Calculated properties

- TiCoSi4 (010) surface (Amm2), 6.9 Å film: DFT-PBEsol density of states within about 0.2 eV of the Fermi energy 0.419 states/eV per atom
- CuPt-type InAlP2 (11-20) surface, 8.0 Å film: DFT-PBEsol calculated band-gap energy 1.37 eV; vs expt.: Al0.5In0.5P (alloy, F-43m): smallest direct gap 2.61 eV (film, 6e+17 carriers per cm³, p-type cladding layer in laser structure, photoreflectance)
- silicon(IV) oxide (P1), F_i (q = 0), 24-atom cell: DFT-PBEsol maximum displacement of a host atom from its unrelaxed position 1.258 Å
- D023 zirconium trialuminide: rSCAN density of states within about 0.4 eV of the Fermi energy 0.254 states/eV per atom
- cadmium monoxide, thin (10-10)-oriented layer, about 12 Å thick: HSE06@PBE calculated band-gap energy 1.05 eV
- PtSeTe (P3m1), S_Se, 1 in 9: DFT-PBE substitution energy 0.21 eV
- In2AlAs3 (I-4m2), (100) surface, 8.4 Å film: DFT-PBEsol calculated band-gap energy 0.98 eV
- YAl3O6 (R3), Ge_Al (site 1 of 3), 8.33% Ge: DFT (LDA) net magnetic moment of the simulation cell (spin only) 0.927 Bohr magnetons, maximum spin magnetic moment on a single atom 0.190 Bohr magnetons
- InScAl2O6 (Cm): DFT-PBEsol (remark: doubtful: it relaxed to a cell whose proportions differ from the given one's by over 8%) effective mass of electrons 0.37 m0
- NaBeAs (P63/mmc), (11-20) surface, 7.6 Å film: HSEsol calculated band-gap energy 2.29 eV
- YCI (C2/m), two-dimensional (2D) nanosheet, 1 layer: DFT (r2SCAN) WF 4.37 eV
- NiSi (Pmmn), (010) surface, 11.4 Å film: PET-OMat-S (machine-learned potential) E_surf 1.65 J/m²
- W2Mo2S5Se3 (P3m1), V_S (q = 0) (site 5 of 5), 36-atom cell, from the pure elements: r2SCAN+D3(BJ) E_f 3.68 eV
- In2AlPAs2 (Cm): DFT-PBE (remark: without LO-TO splitting) maximum zone-center phonon frequency (no LO-TO splitting) 394 1/cm
- TlInV2O6 (R3): DFT-PBEsol highest Γ-point phonon frequency of the simulation cell 934.9 1/cm, formation energy referenced to the R-3 phases of InVO3 and TlVO3 -13.29 meV/atom
- Zn5S4Te (I-4m2): DFT (r2SCAN) V/N 21.2 Å3/atom